DFT results

Crystal & Symmetry & Case & Theory & Result & expt. \\
\hline
tetragonal zircon bismuth vanadate & I4$_{1}$/amd & metal: Li, role: cathode & r²SCAN+U & average voltage vs. Li down to 1.5 V 2.58 V; lithium storage capacity with a lower cutoff voltage of 1.5 V 248 mAh/g; relative volume change upon reaction with lithium down to 1.5 V 40 % & - \\
K2GeF6 & Fm-3m & - & r2SCAN meta-GGA & volumetric mass density 3.23 g/cc; signed distance to the hull of all other phases (positive above) 9 meV per atom; E$_{coh}$ 4.20 eV per atom & density 3.01 g/cm³ (cubic) \\
BaCo4S4 & I4/m & - & r2SCAN meta-GGA & cell volume per atom 17 Å³ per atom & - \\
orthorhombic Tl$_{3}$AgO$_{2}$F$_{4}$ & Pmc2$_{1}$ & - & r2SCAN meta-GGA & cell volume per atom 16 Å³ per atom & - \\
monoclinic CaAl$_{2}$O$_{4}$ (monocalcium aluminate) & P2/c & - & r2SCAN meta-GGA & bulk modulus 151 GPa & - \\
monoclinic K$_{3}$Mg$_{2}$B$_{11}$P$_{14}$ & P2$_{1}$ & - & r²SCAN+rVV10 & cell volume per atom 15 Å³ per atom & - \\
KTlF4 & P-6 & - & r2SCAN meta-GGA & ΔH$_{f}$ -2.4 eV per atom & - \\
tetragonal BaHgCdAs$_{2}$ & I$\bar{4}$m2 & - & r²SCAN+rVV10 & ΔH$_{f}$ -0.6 eV per atom & - \\